{"compound": "Si dangling bond with two C back-bonds and one N back-bond near the nitridated SiO2/4H-SiC(11-20) interface", "system": "0.6 Å into the 4H-SiC from interface 1, total charge 0, reaction: Si• + H2O → Si-OH + H", "method": "HISS + transition-state theory with a kT/h prefactor", "remark": "one path at one site in one model; an end point may not be fully relaxed; more than one step, with one saddle converged; not checked against measurements", "log10 of the forward rate constant (s⁻¹) from the ZPE-corrected barrier at 125 °C": 2.5, "log10 of the forward rate constant (s⁻¹) from the ZPE-corrected barrier at 400 °C": 7.0, "base-10 logarithm of the reverse rate constant (s⁻¹) including zero-point energy at 125 °C": 0.0, "base-10 logarithm of the reverse rate constant (s⁻¹) including zero-point energy at 400 °C": 5.5}